Task: estimate the PBE result for Ti3Al in P63/mmc (-0.75% biaxial strain in the (0001) plane).
Answer: ΔE vs. the undeformed cell 1.900 meV atom⁻¹ and average of the two in-plane principal stresses (tension taken as positive) -1.723 GPa

Q: What does PET-OMAD-S+D3(BJ) (machine-learned potential) give for cubic perovskite CsCdF3 (under biaxial strain of -2.4% in the (001) plane, other dimensions fixed)?
A: The ΔE vs. the undeformed cell is 10.92 meV atom⁻¹ and the average of the two in-plane principal stresses (tension taken as positive) is -4.485 GPa.

Q: What does SevenNet-l3i5+D3(BJ) (machine-learned potential) give for rhombohedral MoS2 ((0001) biaxial strain, ε = -0.75%)?
A: The ΔE vs. the undeformed cell is 1.700 meV atom⁻¹ and the average of the two in-plane principal stresses (tension taken as positive) is -2.132 GPa.

Task: estimate the SevenNet-0 (machine-learned potential) result for AlNbO4 in Pbcn, No. 60 ((001) biaxial strain, ε = -1.2%).
Answer: ΔE vs. the undeformed cell 3.355 meV atom⁻¹ and average of the two in-plane principal stresses (tension taken as positive) -4.362 GPa

Task: estimate the PET-OMat-S+D3(BJ) (machine-learned potential) result for In2SeS in P-6m2 (+1.5% biaxial strain in the (0001) plane, other dimensions held).
Answer: ΔE vs. the undeformed cell 3.443 meV atom⁻¹ and average of the two in-plane principal stresses (tension taken as positive) 1.223 GPa

Q: What does revPBE give for wurtzite InAs in P63mc (-4.5% biaxial strain in the (0001) plane)?
A: The ΔE vs. the undeformed cell is 44.35 meV atom⁻¹ and the average of the two in-plane principal stresses (tension taken as positive) is -5.392 GPa.

Task: estimate the r2SCAN result for ordered Ta0.5Nb0.5P in Imm2, No. 44 (under uniaxial strain of -0.5% in the [100] direction).
Answer: ΔE vs. the undeformed cell 0.299 meV atom⁻¹ and uniaxial tensile stress (negative in compression) -1.158 GPa

Task: estimate the PET-OMAD-S (machine-learned potential) result for NbMoN2 in P-3m1 (+3% biaxial strain in the (11-20) plane).
Answer: ΔE vs. the undeformed cell 37.99 meV atom⁻¹ and average of the two in-plane principal stresses (tension taken as positive) 19.61 GPa